We ran r2SCAN on an O atom (bonded to 3 In and 1 Zn; 3.35 Å from the defect) at interstitial H (charge +1; as a hydroxyl; nearest metals Zn at 2.4 Å, Zn at 2.5 Å, In at 2.7 Å, Ga at 3.5 Å and In at 3.6 Å) in InGaZnO4 in a low-density amorphous state at 5.24 g/cm³ (remark: such values missed their lab check; a learned potential made the glass) and found that its ¹⁷O quadrupolar coupling constant C_Q is 2.37 MHz and its asymmetry η_Q of the quadrupole coupling tensor is 0.62.